| compound | symmetry | system | theory | near-Fermi-level density of states (DOS, window half-width ≈ 0.4 eV) [states/eV per atom] | degree of spin polarisation around E_F [%] | total magnetic moment per cell [μ_B] | highest spin moment of any atom [μ_B] |
|---|---|---|---|---|---|---|---|
| Co3IrRu3 | P3m1 | nickel incorporated on the cobalt sublattice (site 1 of 6), x_Ni = 16.7% | PBEsol | 1.078 | -8.57 | 7.487 | 1.728 |